Pt3BiSb2 (space group #63)
functional: r2SCAN
ΔHf: -0.38 eV/atom

Ca2Ni3 (space group #164)
functional: HSE06
lowest zone-center optical phonon frequency (negative if imaginary): 80.55 cm^-1

MnFe (space group #221)
functional: MEAM (force field)
remark: without LO-TO splitting
maximum zone-center phonon frequency (no LO-TO splitting): 232 cm^-1

NaSr2Ca2B3N6 (space group #69)
functional: PBEsol
remark: without LO-TO splitting
maximum zone-center phonon frequency (no LO-TO splitting): 1723 cm^-1

ordered Sc0.4In0.4Al0.2N (space group #160)
functional: r2SCAN
direction-averaged hole mass mh (harmonic mean): 0.584 mₑ

Ag2GeSSe2 (space group #36), under biaxial strain of -2.4% in the (001) plane
functional: PET-OMAD-S (machine-learned potential)
average volume per atom: 22.9 Å³ per atom

In5NPSb3 (space group #8)
functional: PBEsol
ΔHf: 0.04 eV/atom

FeZn12 (space group Im-3)
functional: r²SCAN+rVV10
electronic density of states near the Fermi level (within about 0.4 eV): 0.334 states/eV per atom
spin polarization near the Fermi level: -5.95 %
maximum local spin moment: 2.550 Bohr magnetons

ordered PuAs0.75P0.25 (space group #221), under biaxial strain of +1% in the (001) plane
functional: optB86b-vdW+SOC
electronic density of states near the Fermi level (within about 0.2 eV): 3.208 states/eV per atom
maximum local spin moment: 4.483 Bohr magnetons
maximum absolute local orbital moment: 2.937 Bohr magnetons

NbFe6Ir (space group #123)
functional: PBEsol
remark: doubtful
E_MCA (positive: easy axis, negative: easy plane): -0.403 meV atom⁻¹
volumetric magnetocrystalline anisotropy Kmc (positive for easy axis, negative for easy plane): -5.273 MJ/m³

Y4IrTe3 (space group #139)
functional: optB88-vdW
remark: doubtful: it includes the strain energy of another functional's geometry
ΔHf: -1.13 eV/atom

ordered ZrSn0.5Si0.5O4 (space group #44), lattice parameters set to Ge2SnSiO8 values
functional: PBEsol
direction-averaged hole mass mh (harmonic mean): 1.559 mₑ

RbAlAsH (space group #186)
functional: HSE06
average volume per atom: 23.3 Å³ per atom

Ge7Si2C (space group R3m), at 6 GPa
functional: r2SCAN
electronic density of states near the Fermi level (within about 0.2 eV): 0.077 states/eV per atom

Cr4ZrSe8 (space group #164)
functional: PBEsol+SOC
electronic density of states near the Fermi level (within about 0.4 eV): 0.430 states/eV per atom
maximum local spin moment: 2.741 Bohr magnetons
maximum absolute local orbital moment: 0.009 Bohr magnetons

TiRu6Al (space group #25)
functional: PET-OMat-S (machine-learned potential)
Hill shear modulus: 52.73 GPa
polycrystalline Young's modulus (Hill): 146.5 GPa
VRH Poisson's ratio: 0.389
longitudinal sound velocity vl (polycrystalline): 5.377 km s⁻¹
shear sound speed (polycrystalline): 2.293 km s⁻¹
Debye temperature derived from elastic moduli: 319.4 K